Calculations on Bi<sub>2</sub>Se (#164) ((10-10) biaxial strain, ε = +3%) with PET-MAD-S 1.6 (machine-learned potential) yield a total energy per atom referenced to zero strain of 9.478 meV per atom and a ⟨σ<sub>∥</sub>⟩ (tension positive) of 1.524 GPa.

With GFN1-xTB (tight binding), we obtain for MoSSe (#186) (remark: doubtful: it relaxed to a cell whose proportions differ from the given one's by over 8%) an E − E(P-6m2 ordering) of 5.601 meV per atom.